DFT results

compound & space group & case & method & result \\
\hline
NbNiB & Cmcm, #63 & (170) surface plane, without spin polarization & DFT (r2SCAN) & surface energy σ 3.08 J/m2 \\
Sr$_{3}$Al$_{2}$N$_{4}$ & Pnna, #52 & - & an estimate of Ce³⁺'s light (r2SCAN+U ΔSCF and a learned potential's force constants, scaled to measurement) & estimated Ce³⁺ 5d→4f emission energy 2.06 eV \\